{"formula": "HfZrMo2N4", "sg": "Cm", "xc": "PBE", "remark": "doubtful: it includes the strain energy of another functional's geometry", "energy relative to the Pmm2 ordering with 46% unlike pairs [meV/atom]": -181.5}